crystal & space group & system & method & remark & result \\
\hline
oxygen vacancy point defect in non-crystalline In2O3 & - & sample size 21 (sites that can act as electron traps), Fermi level at EC & r2SCAN & a learned potential made the glass; not checked against measurements & site fraction with stable q = +2 100 % \\
rutile TiO2 with 2 Er for Ti and 1 O vacancy in 12 formula units & - & lowest arrangement found, stress-free, space group P1, the ideal rutile cell's axes a ≤ b, single domain at 0 K and fixed strain & LDA & the same calculation in r2SCAN+rVV10 missed its lab check; the rutile cell can't hold a distortion that may lower it; functionals disagree on whether it's polar; the cell is polar, so this may be a frozen ferroelectric's response; undoped rutile TiO2 comes out much too soft & b-axis large-signal dielectric constant κ for a ±1 MV/cm field swing 44.8; induced dipole moment per unit volume along b at 1 MV/cm (dielectrically stiffer sense) 3.87 μC cm⁻²; dielectric energy density at 1 MV/cm applied in the less easily polarised sense of the b axis 1.93 J/cm³; ΔPb from 0 to 1 MV/cm (E ∥ b, softer sense) 3.89 μC cm⁻²; energy storage density at 1 MV/cm along b, in the softer direction 1.94 J/cm³ \\
Ge2Ni2Sr & #139 & r2SCAN lattice parameters and atomic positions & HSE06 + Boltzmann transport with a constant mean free path & the same calculation in r2SCAN missed its lab check & ordinary low-field Hall coefficient RH for B ∥ a at 295 K (negative for electrons) 0.102 ×10⁻¹⁰ m³/C; ordinary Hall resistivity per unit field ρH/B at 295 K for weak B along c (negative for electron-like conduction) 0.540 ×10⁻¹⁰ m³/C; direction-averaged ordinary low-field Hall coefficient RH at 295 K (negative for electrons) 0.248 ×10⁻¹⁰ m³/C \\
AlH(CH3)2Cl* + Ir(CO)3* → Ir(CH3)(CO)3* + AlH(CH3)Cl* on IrAl(110) (Al/Ir termination) & - & - & harmonic transition-state theory on r²SCAN+rVV10//rev-vdW-DF2 & the same calculation in rev-vdW-DF2 missed its lab check on barriers; a bond is so stretched that an adsorbate may be little more than its pieces & 200 °C forward rate constant per site at unit coverages, log10(k/s⁻¹) -3.9; 300 °C forward rate constant per site at unit coverages, log10(k/s⁻¹) -0.8; 400 °C forward rate constant per site at unit coverages, log10(k/s⁻¹) 1.3; log₁₀(k_−1/s⁻¹), reverse step, per site with θ = 1 for each reacting adsorbate, T = 300 °C -2.9 \\
amorphous In-Ga-O with In:Ga = 1:1 & - & O atom (bonded to 3 In; 3.91 Å from the defect) at an O vacancy holding two H (charge 0; as two H on metals; the missing O was bonded to 2 In and 1 Ga; nearest metals Ga at 1.9 Å, In at 2.1 Å, In at 2.2 Å, Ga at 3.6 Å and In at 3.7 Å) & r2SCAN & such values missed their lab check; a learned potential made the glass & oxygen-17 quadrupolar coupling C_Q 5.93 MHz; electric field gradient asymmetry parameter 0.66 \\
amorphous InGaZnO4 with OH (rearranged, 0.9 HCl adsorbed per nm²) & - & lateral cell area of 1.16 nm² & r²SCAN+rVV10 & a rebuilt layer, which a real surface needn't reach; from a provisional projection; one patch of a glass that a learned potential made & mean ICOHP in the starting surface of the oxygen–zinc back bonds that remain intact, surface O subsequently bonded to 1 added H -2.15 eV; mean ICOHP of the intact O–Zn back bonds after modification, for surface O bonded to 1 added H -1.47 eV \\
Si(111)–Si3N4 interface & - & mean line of the regular Si atoms inside the Si in a stack & r²SCAN ΔSCF on HSE06 geometries & one small model of the interface & XPS binding energy of Si 2p with respect to the silicon valence band edge, calibrated to a single experimental line 99.30 eV \\
a-InGaZnO (In:Ga:Zn = 10:1:1) & - & O atom (bonded to 3 In and 1 Ga; 3.37 Å from the defect) at an O vacancy holding two H (charge +2; as one H on metal and a hydroxyl; the missing O was bonded to 4 In; nearest metals In at 2.1 Å, In at 2.2 Å, In at 2.3 Å, In at 2.3 Å and In at 3.4 Å) & HSE06 on r²SCAN geometries & such values missed their lab check; a learned potential made the glass & oxygen-17 quadrupolar coupling C_Q -2.45 MHz \\